DFT results

hybrid DFT (HSE06) run on alpha-Al2O3, V_O, charge -1, spin 1/2, about C1 symmetry, nucleus: O with 4 Al at 1.84 to 2.04 Å, 2.04 Å from the atom with the most spin (remark: this charge is never the stable one) finished: ¹⁷O A_iso = -50.7 MHz, ¹⁷O dipolar hyperfine coupling T (A∥ = a_iso + 2T) = -5.66 MHz, nuclear quadrupole coupling constant of ¹⁷O = 2.72 MHz, η = 0.51, atomic spin population (Voronoi partitioning) = 0.047 electrons, spin-up minus spin-down s occupation in the atom's PAW sphere = 0.005 electrons
r²SCAN+rVV10 run on individual Cu adatom on a one-atom-thick Co overlayer lattice-matched to its Cu(100) substrate (remark: this method missed its lab check on metal adatoms; the added element's arrangement is assumed) finished: energy of adsorption from the free atom (negative for stable adsorption) = -3.657 eV
harmonic transition-state theory on RPBE//rev-vdW-DF2 run on step Cu(CH3CH(CH2)CH3)* → Cu* + CH3CH(CH2)CH3* on the Al-terminated θ-CuAl2(001) surface (remark: the surface itself rearranges) finished: base-10 logarithm of the per-site reverse rate constant in s⁻¹ at 300 °C and unit coverages = 8.6
DFT (r2SCAN) run on SiO2 (space group P3121), α-quartz structure, in compression along [10-10], other stresses relaxed finished: Si-O bond length (most elongated or least shortened bond) under a compressive strain of 0% = 1.617 angstrom, Si-O bond length (most elongated or least shortened bond) under a compressive strain of 0.8% = 1.617 angstrom, Si-O bond length (most elongated or least shortened bond) under a compressive strain of 2% = 1.617 angstrom, Si-O bond length (most elongated or least shortened bond) under a compressive strain of 4% = 1.617 angstrom, Si-O bond length (most elongated or least shortened bond) under a compressive strain of 6% = 1.617 angstrom, Si-O bond length (most elongated or least shortened bond) under a compressive strain of 8% = 1.618 angstrom
DFT (r2SCAN) run on melt-quenched amorphous InGaZnO4 (quench rate 270 K/ps), In atom (bonded to 5 O; 3.97 Å from the defect) at an O vacancy (charge 0; the missing O was bonded to 1 In, 1 Ga and 2 Zn; nearest metals Ga at 1.7 Å, In at 1.8 Å, Zn at 2.5 Å, Zn at 2.6 Å and Ga at 3.4 Å) (remark: not checked against measurements; a learned potential made the glass; with the core hole its sign may differ) finished: In 1s binding energy shift in the initial-state approximation, relative to the In mean in the pristine film = 0.33 eV, In 1s BE shift (initial state only, same atom, defective minus pristine) = 0.08 eV
hybrid DFT (HSE06) run on tetragonal BaAuSn3 (space group I4mm), structure optimized with r2SCAN finished: a-axis ρ₀λ figure of merit in the constant-mean-free-path approximation = 19.2 ×10⁻¹⁶ Ω m², (ρ₀λ)_c, constant mean free path = 87.1 ×10⁻¹⁶ Ω m², ρ0λ from the directionally averaged conductivity in the constant-mean-free-path approximation = 26.0 ×10⁻¹⁶ Ω m²
RPBE run on P_Si substitutional defect at the Σ5 (310)[001] symmetric tilt GB in CoSi2 (fluorite), Γ = 1/0.89 atoms/nm² (remark: not checked against measurements) finished: E_seg,min (from a substitutional site in bulk CoSi2, negative if bound) = -0.56 eV
RPBE//rev-vdW-DF2 run on BH3* dissociation into BH2* + H* on the Ru(0001) surface at an acac coverage of 2.5 nm⁻², 1.59 nm² cell, acac: acetylacetonate (remark: not checked against measurements) finished: reaction energy relative to isolated adsorbed species, without coadsorbate interactions = -0.09 eV
DD-RSH-CAM run on cubic C (space group Fd-3m), Fe_i (remark: a lower state may be missing; a charge may not be stable; this method missed its lab check) finished: maximum stable charge state = 2 e, q_min (lowest stable charge state) = -2 e
ωB97M-V//ωB97X-D3(BJ) run on gaseous NI2, name: nitrogen diiodide (remark: spin-contaminated) finished: contribution of iodine 5p atomic orbitals to the molecular orbital that loses an electron on vertical ionization = 52 %, contribution of nitrogen 2p atomic orbitals to the molecular orbital that loses an electron on vertical ionization = 48 %, RMS radius of the orbital vacated by vertical ionization = 1.8 angstrom
RPBE at r²SCAN's lattice run on monoclinic HfO2, N_O-Ti_Hf, charge +2, at a 3-fold site of O, C1 symmetry, local vibrational mode: the only one, mainly a stretch of O-N (remark: its lab check passed, but had no case like this) finished: ν_harm = 979 cm⁻¹
CCSD(T)//ωB97X-D3(BJ) run on gas-phase O⁺ formation via e⁻ + SrO → Sr + O⁺ + 2e⁻ (remark: not checked against measurements) finished: thermochemical threshold at 0 K = 17.61 eV
r²SCAN+rVV10 run on SiHMe3 adsorbed on bare Ti(0001), 0.84 intact molecules per nm² (remark: this method missed its lab check; the slab's magnetism is unchecked; the slab's magnetism is probably much exaggerated; at best metastable, as a reacted form is lower in r2SCAN+rVV10) finished: adsorption energy E_ads (negative = exothermic) = -0.76 eV
rev-vdW-DF2 run on W_Ru in RuSi(110) (CsCl type, Ru/Si termination, depth 0.2 Å) (remark: this method missed its lab check on pure metals) finished: E_sub (W replacing Ru, solid W and Ru as references) = 1.63 eV, segregation energy relative to the equivalent site 4.2 Å below the surface (negative if this site is favored) = -0.15 eV
DFT-PBEsol run on Gd,Ta-codoped polar orthorhombic HfO2 (Pca2₁) with 6.25% Gd and 6.25% Ta on the cation sites, zero external stress, one Hf28Gd2Ta2O64 SQS supercell, one domain, index 1 for the long axis and 3 for the polar axis, pointing along P relative to fluorite (remark: not checked against measurements) finished: piezoelectric modulus d33 = -2.2 pm/V, piezoelectric modulus d31 = -2.9 pm/V, piezoelectric modulus d32 = -1.8 pm/V, piezoelectric modulus d15 = -2.5 pm/V, piezoelectric modulus d24 = 8.2 pm/V, clamped-film piezoelectric coefficient d33,f along c = -3.76 pm/V
r²SCAN+rVV10 run on Pb-substituted Ruddlesden-Popper Sr2TiO4 (4 Pb on Sr sites per 4 f.u.), lowest arrangement found, stress-free, space group P21/m, the ideal Ruddlesden-Popper cell's axes a ≤ b (remark: this method missed its lab check) finished: soft-mode frequency (E ∥ a) = 154 cm⁻¹, soft-mode wavenumber along b = 120 cm⁻¹, soft TO mode frequency for E ∥ c = 191 cm⁻¹, fraction of the a-axis ionic permittivity due to the soft mode = 0.49, ratio of the soft-mode dielectric strength to the ionic permittivity along b = 0.12, c-axis soft-mode contribution normalized to the c-axis ionic dielectric constant = 0.44